DFT (PBEsol) run on CoNiCu (C2), -4.5% biaxial strain parallel to (010) finished: cell length a = 4.087 angstrom, cell parameter along the b axis = 7.788 angstrom, c = 4.081 angstrom, theoretical density = 9.808 g/cm³, avg. NN distance r_NN = 2.366 angstrom, smallest first-neighbour distance of cobalt = 2.363 angstrom
rev-vdW-DF2 run on PbReS2Se2 (P3m1) finished: cell length a = 3.671 angstrom, c = 11.65 angstrom, theoretical density = 7.518 g/cm³, avg. NN distance r_NN = 2.588 angstrom, smallest first-neighbour distance of sulfur = 2.382 angstrom, longest S bond length in the first coordination shell = 2.674 angstrom
PBE+D3(BJ) run on NbMo3S8 (Imm2), -1% biaxial strain in the (001) plane finished: cell length a = 3.157 angstrom, cell parameter along the b axis = 23.59 angstrom, c = 5.543 angstrom, theoretical density = 5.127 g/cm³, avg. NN distance r_NN = 2.403 angstrom, smallest first-neighbour distance of niobium = 2.427 angstrom
PBE+D3(BJ) run on Bi5AsSe3Te3 (P3m1), +1% biaxial strain in the (0001) plane finished: cell length a = 4.285 angstrom, c = 22.61 angstrom, theoretical density = 8.035 g/cm³, avg. NN distance r_NN = 2.972 angstrom, smallest first-neighbour distance of selenium = 2.771 angstrom, longest Se bond length in the first coordination shell = 3.100 angstrom
DFT (PBE) run on MoNbN2 (P-6m2) finished: cell length a = 2.958 angstrom, c = 5.505 angstrom, theoretical density = 8.634 g/cm³, avg. NN distance r_NN = 2.186 angstrom
DFT (r2SCAN) run on TaW2Mo2C5 (P3m1), ordered, space group P3m1, 20% unlike pairs finished: cell length a = 2.934 angstrom, c = 14.20 angstrom, theoretical density = 12.56 g/cm³, avg. NN distance r_NN = 2.194 angstrom
DFT (PBE) run on Cr6Co6B (Fd-3m) finished: cell length a = 10.38 angstrom
DFT (LDA) run on CoPt7Ni6 (C2/m), +0.5% uniaxial strain along [001] finished: cell length a = 8.023 angstrom, cell parameter along the b axis = 3.756 angstrom, c = 11.90 angstrom, theoretical density = 16.75 g/cm³, avg. NN distance r_NN = 2.574 angstrom, smallest first-neighbour distance of nickel = 2.568 angstrom
DFT (r2SCAN) run on GaAl5P3As3 (P3m1) finished: cell length a = 3.941 angstrom, c = 19.31 angstrom, theoretical density = 3.338 g/cm³, avg. NN distance r_NN = 2.396 angstrom, smallest first-neighbour distance of aluminum = 2.369 angstrom, longest Al bond length in the first coordination shell = 2.455 angstrom
DFT (PBEsol) run on TaCo2 (Fd-3m), +0.5% biaxial strain in the (111) plane finished: cell length a = 6.650 angstrom, theoretical density = 13.50 g/cm³, avg. NN distance r_NN = 2.478 angstrom, smallest first-neighbour distance of tantalum = 2.744 angstrom, longest Ta bond length in the first coordination shell = 2.882 angstrom [lab value: unstrained TaCo2 (α, MgZn2 type, P63/mmc): density 12.73 g/cm³ (X-ray density, X-ray diffraction); unstrained TaCo2 (β, C15 Cu2Mg type, Fd-3m): a = 6.72 Å (high-temperature phase)]
DFT (PBEsol) run on Ir2Pd (I4/mmm), -1.6% biaxial strain parallel to (001) finished: cell length a = 2.677 angstrom, c = 11.75 angstrom, theoretical density = 19.36 g/cm³, avg. NN distance r_NN = 2.651 angstrom, smallest first-neighbour distance of palladium = 2.677 angstrom, longest Pd bond length in the first coordination shell = 2.767 angstrom
DFT (PBEsol) run on ordered PbHf0.5Ti0.5O3 (Pmm2), uniaxial strain ∥ [010]: +1% finished: cell length a = 4.008 angstrom, cell parameter along the b axis = 8.014 angstrom, c = 4.159 angstrom, theoretical density = 9.157 g/cm³, avg. NN distance r_NN = 2.045 angstrom, smallest first-neighbour distance of titanium = 1.775 angstrom